Simulation summary

| crystal | space group | system | functional | remark | γ_surf [J/m²] |
|---|---|---|---|---|---|
| zircon-type tantalum borate | - | (112) facet | DFT-r2SCAN | - | 1.07 |
| MnCo10B3 | Fm-3m | (110) surface | DFT-r2SCAN | - | 2.51 |
| Co3MgB2 | No. 191 | (20-21) facet, nonmagnetic calculation | DFT-r2SCAN | - | 2.53 |
| DyLaO2Cl2 | No. 51 | (001) facet | r2SCAN+rVV10 | - | 0.37 |
| ReNb7Ta7RhO40 | No. 8 | (110) facet | DFT-r2SCAN | may be polar | 0.87 |
| InPtSi4P3 | No. 1 | (11-1) facet | DFT-PBEsol | may be polar | 1.03 |
| Ga4PtKGe2 | No. 123 | (101) facet | r2SCAN+rVV10 | - | 0.78 |
| CaBAsO5 | No. 144 | (10-10) facet | DFT-r2SCAN | - | 0.69 |